Calculated properties

HSE06 run on a C dangling bond (backed by three Si) near the interface of SiO2 on the polar faces of 4H-SiC (model 4), 0.9 Å into the 4H-SiC from interface 2, the C face, (000-1), of 4H-SiC against SiO2 (remark: one site in one model; this method failed its lab check) finished: vertical level above valence band of 4H-SiC (charge 0 to -1) = 2.11 eV, relaxation energy after the vertical transition (charge 0 to -1) = 0.57 eV, vertical level above valence band of 4H-SiC (charge -1 to 0) = 0.97 eV, relaxation energy after the vertical transition (charge -1 to 0) = 0.57 eV, mass-weighted displacement ΔQ between the charge states (0/-1) = 1.1 amu^½ Å